Simulation summary

Neutral antisite bismuth on the tellurium sublattice (site 3 of 4) in MnBi2Te4 (space group P-1, No. 2) (28-atom cell, chemical potentials of the pure elements) was studied in r2SCAN meta-GGA (remark: not the ground state), where its defect formation energy equals 1.08 eV.
YCu3Ga2 (space group P63/mmc, No. 194) was studied in r2SCAN meta-GGA, where its cell volume per atom equals 16.0 Å³/atom.